Simulation summary

According to HSE, ordered Sn0.25Si0.75 in P-4m2 (-0.8% [100] uniaxial strain) has a theoretical energy gap of 0.7 eV.